Calculated properties

We ran LAK on r2SCAN geometries on an In atom (neighbours O at 2.04, 2.08, 2.12 and 2.13 Å; nearest metal Zn at 3.07 Å; 2.02 Å from the defect) at an O vacancy (charge +1; the missing O was bonded to 3 In; nearest metals In at 2.0 Å, In at 2.0 Å, In at 2.2 Å, Zn at 3.2 Å and Zn at 3.2 Å) in amorphous InZnO_x (In/Zn = 1/5) (remark: not checked against measurements; a learned potential made the glass; it may ionize in a larger cell; the isotropic part lacks core polarization; this form is never the stable one in HSE06) and found that its isotropic ¹¹⁵In hyperfine coupling is 130 MHz, its principal ¹¹⁵In hyperfine value (smallest in size) is 118 MHz, its principal ¹¹⁵In hyperfine value (middle in size) is 122 MHz and its principal ¹¹⁵In hyperfine value (largest in size) is 151 MHz. We ran LAK on r2SCAN geometries on an O atom (bonded to 2 Ga and 1 Zn at 1.81 to 2.04 Å) in amorphous GaZnO_x (Ga/Zn = 2/1) (quenched structure 1, no defects) (remark: such values missed their lab check; a learned potential made the glass; the sign means little, as η is near 1) and found that its quadrupole coupling C_Q of ¹⁷O is -5.05 MHz.